Formula  Symmetry  System  Method  Conduction band minimum below the vacuum level [eV]
PbZrO3  R-3  (0001) surface, ending in Pb over 3 O, from the bulk band edges  r2SCAN+rVV10  1.6
monoclinic Ca1 H1 K3 O8 P2  C2/m, #12  (0 0 1)-oriented surface, terminated by a half layer of KH, with O beneath, from the bulk band edges  HSE06  -0.6